crystal; symmetry; expt.; method; bulk modulus [GPa]
Zr4PtGa; P4/mcc; -; DFT (r2SCAN); 126
Ni3Sn; Pmmn; -; DFT (r2SCAN); 187
BaPd3Sn; I4mm; -; r2SCAN+rVV10; 86
SC16 gallium arsenide; -; GaAs (F-43m): bulk modulus = 75.5 GPa (300 K, adiabatic); DFT (r2SCAN); 68
Ni3Rh2; No. 71; -; DFT (r2SCAN); 229
LiZr3Te6; No. 164; -; r2SCAN+D4; 30
K3BiTe3; No. 198; -; r2SCAN+rVV10; 13
Al2BiP; No. 122; -; DFT (r2SCAN); 64
Ag2ZnAl; No. 25; -; DFT (r2SCAN); 101
Zr3Ta2Ga3; No. 193; -; DFT (r2SCAN); 145
SrLaAlO4; I4mm; -; DFT (r2SCAN); 161
arsenopyrite-type RuSbS; -; -; r2SCAN+rVV10; 148